Q: What does ωB97M-V/SMD//B3LYP-D4 give for TS3 for Sc–N bond cleavage in Sc(OH)2(H2O)-NHSc(OH)2(H2O) (ScN cluster model) by aqueous HF2⁻ (3 further explicit waters, etchant at 1 mol/L, a path on which the metal first binds the new group; at this point: Sc-N breaks and H transfer)?
A: The Sc(central)–N(leaving) Wiberg index is 0.11, the intrinsic atomic orbital (IAO) charge on the Sc center is 1.44 e and the q_IAO(leaving N) is -1.03 e.